Computed values

## ZrO2 [Pca21], -1% biaxial strain in the (010) plane
r2SCAN results
E_strained − E_unstrained: 2.820 meV/atom
average in-plane stress (tensile positive): -4.002 GPa

## orthorhombic GeO₈SiSr₄ [#22], [100]–[001] shear strain: +2.25%
rigid-ion Morse (force field) results
E_strained − E_unstrained: 0.652 meV/atom
shear stress: 0.574 GPa

## palmierite-type strontium orthovanadate, ε_biax = -1.5% in the (10-10) plane
r2SCAN+SOC results
E_strained − E_unstrained: 3.777 meV/atom
average in-plane stress (tensile positive): -2.932 GPa

## trigonal HfSSe [#156], +2% (0001) biaxial strain, out-of-plane dimension fixed
PET-OMAD-S+D3(BJ) (machine-learned potential) results
E_strained − E_unstrained: 7.880 meV/atom
average in-plane stress (tensile positive): 2.857 GPa